First-principles data

NaBrCl2 [R-3m] was studied in r2SCAN (remark: doubtful: it relaxed to a cell whose proportions differ from the given one's by over 8%), where its elastic stiffness constant C44 equals 6.23 GPa.
tetragonal Cs2N3I [P4/mbm, tetragonal] was studied in PBEsol, where its elastic stiffness constant C44 equals 8.21 GPa, its Γ-point frequency of the computational cell's topmost phonon branch equals 2085 cm⁻¹, its polycrystalline Poisson's ratio ν (Hill average) equals 0.264, its longitudinal acoustic velocity (polycrystalline average) equals 2.510 km s⁻¹, its polycrystalline transverse sound velocity equals 1.421 km s⁻¹ and its Debye temperature derived from elastic moduli equals 152.9 K.